Q: What does HISS give for a neutral Zr vacancy in Sc3ZrO [Pm-3m] (40-atom cell)?
A: The DOS within ~0.4 eV of E_F is 0.965 states/eV per atom.

Task: estimate the TASK result for SnC6Si [I-4].
Answer: electron band mass 0.82 m_0

Task: estimate the DFT (LDA) result for a (0001) film of BaPb3 (about 14 Å thick).
Answer: E_vac − E_F 3.43 eV

Task: estimate the MACE-MPA-0 (machine-learned potential) result for Rb2K2OBr2 [I4/mmm].
Answer: softest optical mode frequency at q = 0 (negative if unstable) 42.84 1/cm

Task: estimate the DFT-r2SCAN result for the (110) Zr4CN surface [I4_1md] (film thickness 10.8 Å).
Answer: E_vac − E_F 3.13 eV

Q: What does DFT-r2SCAN give for Y substituting for Pt in L12 TiPt3 [Pm-3m] (1 in 24)?
A: The energy of substitution is 1.22 eV.

Q: What does DFT-HSE06 give for the (11-20) KRhTe2 surface [R3m] (film thickness 8.2 Å)?
A: The theoretical smallest direct gap is 0.933 eV.

Task: estimate the DFT-PBEsol result for the neutral gallium vacancy (VGa) (site 2 of 3) in La2Pd3AuGa4 [P-4m2] (30-atom cell, μ_i = μ_i(pure element)).
Answer: formation energy 1.76 eV